ScAgSn (F4̄3m)
functional: SCAN
density of states within about 0.2 eV of the Fermi level: 0.106 states/eV per atom

LiTiTe₂ (P3̄m1)
functional: LDA+U
density of states within about 0.2 eV of the Fermi level: 0.280 states/eV per atom
mean Fermi velocity: 2.013 10⁵ m/s
spin polarisation near the Fermi level: 96.44 %
largest spin moment on one atom: 0.907 μB

δ-Al₃Ni₂, uniaxial [0001] strain of +3%
functional: r2SCAN
density of states within about 0.2 eV of the Fermi level: 0.240 states/eV per atom
uniaxial stress, positive in tension: 7.996 GPa

H-phase Ti₂CS, +2% (0001) biaxial strain
functional: RPBE
density of states within about 0.2 eV of the Fermi level: 0.305 states/eV per atom
energy relative to the unstrained cell: 11.38 meV/atom
mean in-plane stress, positive in tension: 6.590 GPa

RuIrGeV (P4mm)
functional: r2SCAN+SOC
density of states within about 0.2 eV of the Fermi level: 0.782 states/eV per atom
mean Fermi velocity: 3.786 10⁵ m/s

MoW₂ (I4/mmm), in the NbW₂ lattice
functional: WC
density of states within about 0.2 eV of the Fermi level: 0.534 states/eV per atom
mean Fermi velocity: 7.002 10⁵ m/s

B2 RuAl, -2% (001) biaxial strain
functional: r2SCAN
density of states within about 0.2 eV of the Fermi level: 0.715 states/eV per atom
mean Fermi velocity: 6.003 10⁵ m/s
Drude plasma energy (mean over directions): 8.195 eV
Drude plasma energy (in the basal plane): 8.169 eV
Drude plasma energy (along c): 8.247 eV
resistivity times mean free path, ρλ (mean over directions): 5.481 10⁻¹⁶ Ω m²

Ca3GeN (Pm-3m)
functional: PBEsol
density of states within about 0.2 eV of the Fermi level: 0.745 states/eV per atom
Drude plasma energy (mean over directions): 2.862 eV
resistivity times mean free path, ρλ (mean over directions): 18.67 10⁻¹⁶ Ω m²